Calculated properties

1. La2Ir2Au (Immm): DFT (r2SCAN) imaginary part of the dielectric constant due to interband transitions at 0.5 eV 43, imaginary part of the dielectric constant due to interband transitions at 0.75 eV 40, imaginary part of the dielectric constant due to interband transitions at 1 eV 27, imaginary part of the dielectric constant due to interband transitions at 1.25 eV 19, imaginary part of the dielectric constant due to interband transitions at 1.5 eV 22, imaginary part of the dielectric constant due to interband transitions at 2 eV 14